Within HSEsol, the (001) surface of CsHg2GaTe4 in I222 (4.7 Å film) is found to have an IP of 5.70 eV. MnCa5P4(010) surface in No. 8 (6.1 Å thick layer) was studied in HSE06 (remark: not the ground state), where its IP equals 3.54 eV. InBa2Te4 in No. 11 was studied in PBEsol, where its N(E) within ~0.4 eV of EF equals 0.083 states/eV per atom. Within SevenNet-l3i5 (machine-learned potential), ordered PbS0.2Te0.8 in No. 71 is found to have a volume per atom of 33.7 Å³ per atom. Within AM05, Al substituting for Sn in Ag2MnSnS4 in I-42m (1 in 4) is found to have a N(E) within ~0.4 eV of EF of 0.224 states/eV per atom, a spin polarization around the Fermi energy of 74.70 %, a net spin magnetization integrated over the cell of 18.93 Bohr magnetons and a largest local spin magnetic moment μ_spin of 4.101 Bohr magnetons. NiVGe(001) surface in No. 62 (14.0 Å thick layer) was studied in WC (remark: doubtful: it includes the strain energy of another functional's geometry), where its surface energy per unit area equals 2.25 J/m^2. A neutral Te-site vacancy (site 4 of 5) in VMo3S3Te5 in No. 1 (periodic cell with 24 atoms) was studied in r2SCAN+rVV10, where its mean outward displacement of first-shell atoms from the defect site equals 0.101 Å and its maximum change in position of a host atom equals 0.503 Å. Within r²SCAN, a Ge atom occupying an As lattice site in Ru2CaAs2 in No. 139 (1 out of 10) is found to have a lattice constant a of 4.191 Å, a c lattice constant of 10.32 Å, an average distance from the dopant site to its 5 nearest neighbors of 2.486 Å and a change in cell volume per atom of -0.148 %. Within HSE06, the (010) surface of FrCuAs in C2/m (4.1 Å film) (remark: doubtful) is found to have a computed minimum vertical band gap of 0.370 eV. Within HSE06, InPt2SrSb(010) surface in No. 11 (9.0 Å thick layer) is found to have a work function of 3.83 eV. Bi2Ag2RbCs3 in No. 6 was studied in r2SCAN+D3(BJ), where its computed widest DOS gap near the Fermi level EF equals 1.210 eV and its computed energy gap between occupied and unoccupied states equals 1.210 eV. Within r²SCAN, NiScLaP2(10-10) surface in No. 186 (6.9 Å thick layer) is found to have a surface energy per unit area of 1.62 J/m^2. Within HSE06, a (100) thin film of Ga2Pt2Ba (≈9 Å thick, Ga → In substitution at the outermost Ga sites) is found to have a N(E) within ~0.2 eV of EF of 0.407 states/eV per atom. Within HSE06, IrNb4Ti4(100) surface in No. 139 (9.6 Å thick layer) is found to have a work function of 3.42 eV. Within PBEsol, an Ag atom occupying a vanadium lattice site in A15 SnV3 in No. 223 (1 out of 24) is found to have an energy of substitution of 0.64 eV. A neutral Al-site vacancy in AlY4Se2 in No. 11 (28-atom host supercell, chemical potentials taken from the elemental phases) was studied in r²SCAN, where its E_form equals 1.83 eV.